DFT results

compound; space group; system; functional; relative enthalpy ΔH vs. the R-3 polymorph [meV atom⁻¹]
Sr2SbTaO6; Fm-3m; at 6 GPa; PBEsol; 107.8